1. H abstraction from (CH₃)₂NNH₂* to give CH₃N(CH₂)NH₂* and H* on Ru(0001) bearing 1.3 PhEt per nm², 1.59 nm² cell, PhEt: ethylbenzene: harmonic transition-state theory on r2SCAN+rVV10//rev-vdW-DF2 (remark: the same calculation in rev-vdW-DF2 missed its lab check on clean surfaces' barriers; any barrier to entering the layer is left out; may be too fast, as any rise to the separated fragments isn't counted) base-10 logarithm of the reaction probability per incident gas molecule at 300 °C, if not blocked by the layer 0.0
2. the reaction Rh(EtCp)(cod)* → Rh(cyclo[C(CHCH3)CHCHCHCH])(cod)* + H* on Rh(111) precovered with 5.7 CO per nm², 1.57 nm² cell, cod: 1,5-cyclooctadiene: harmonic transition-state theory on RPBE//rev-vdW-DF2 (remark: any barrier to entering the layer is left out; may be too fast, as any rise to the separated fragments isn't counted) base-10 logarithm of the reaction probability per incident gas molecule at 300 °C, if not blocked by the layer -9.5
3. CH₃CH(CH₃)OH(ads) → CH₃CH(CH₃)O(ads) + H(ads) on acetylacetonate-covered Mo(110) (2.3 ligands/nm²), 1.75 nm² cell, acac: acetylacetonate: harmonic transition-state theory on r2SCAN+rVV10//rev-vdW-DF2 (remark: the same calculation in rev-vdW-DF2 missed its lab check on clean surfaces' barriers; the layer has a lower arrangement that the search missed; any barrier to entering the layer is left out; may be too fast, as any rise to the separated fragments isn't counted) base-10 logarithm of the reaction probability per incident gas molecule at 300 °C, if not blocked by the layer 0.0
4. the reaction H2O* → OH* + H* on Ir(211) precovered with 1.6 (Cp) per nm², 1.82 nm² cell: harmonic transition-state theory on RPBE//rev-vdW-DF2 (remark: any barrier to entering the layer is left out) base-10 logarithm of the reaction probability per incident gas molecule at 300 °C, if not blocked by the layer -5.2
5. the reaction SiH3Cl* → SiH3* + Cl* on Co/Si-terminated CoSi(100) precovered with 3.2 Me-amd per nm², 1.56 nm² cell, Me-amd: N,N'-dimethylacetamidinate: harmonic transition-state theory on RPBE//rev-vdW-DF2 (remark: the layer has a lower arrangement that the search missed) base-10 logarithm of the reaction probability per incident gas molecule at 300 °C, if not blocked by the layer -20.2